First-principles data

Compound  Space group  Case  Method  Remark  Isotropic ³³S hyperfine constant [MHz]  b(³³S) [A∥ = a + 2b] [MHz]
GaN (gallium nitride)  -  Fe$_\text{Ga}$–S$_\text{N}$ pair, charge +1, spin 5/2, about C3v symmetry, nucleus: S with 3 Ga at 2.26 Å and 1 Fe at 2.29 Å, part of the defect, 2.29 Å from the atom with the most spin  DD-PBE0 on HSE06 geometries  the isotropic part lacks core polarization  11.9  2.10
monoclinic HfO$_2$  -  S$_\text{O}$–S$_\text{O}$ pair, charge -1, spin 1/2, on the O site with 3 Hf at a mean 2.08 Å and the O site with 3 Hf at a mean 2.08 Å, about C1 symmetry, nucleus: S with 4 Hf at 2.43 to 2.89 Å and 4 O at 2.65 to 2.74 Å, part of the defect, 2.45 Å from the atom with the most spin  DD-PBE0 on HSE06 geometries  the isotropic part lacks core polarization  -1.41  0.23
4H-CSi  P6$_3$mc  S$_\text{C}$–V$_\text{Si}$ pair, 4H polytype, charge +1, spin 3/2, on the hexagonal site of Si and the quasi-cubic site of C, about Cs symmetry, nucleus: S with 3 Si at 2.19 to 2.20 Å, part of the defect, 3.01 Å from the atom with the most spin  DD-PBE0 on HSE06 geometries  a state with opposed spins is lower; the ground state is unsure; the isotropic part lacks core polarization  27.2  2.53
α-quartz SiO2  P3221  S on O's site next to Sn on Si's site, charge +3, spin 1/2, about C1 symmetry, nucleus: S with 2 O at 1.55 Å, part of the defect and with the most spin  DD-PBE0 on HSE06 geometries  the isotropic part lacks core polarization  62.2  86.6
Ge  -  S$_\text{Ge}$–V$_\text{Ge}$ pair, at the measured lattice, charge -1, spin 1/2, about Cs symmetry, nucleus: S with 3 Ge at 2.41 Å, part of the defect, 3.84 Å from the atom with the most spin  PBEsol on HSE06 geometries  probably depends on the cell's size; sensitive to the k-mesh; the isotropic part lacks core polarization  -0.12  0.55
Si  -  Bi$_\text{Si}$–S$_\text{Si}$ pair, charge 0, spin 1/2, about Cs symmetry, nucleus: S with 3 Si at 2.30 to 2.33 Å, part of the defect, 2.33 Å from the atom with the most spin  DD-PBE0 on HSE06 geometries  probably depends on the cell's size; the isotropic part lacks core polarization  136  2.76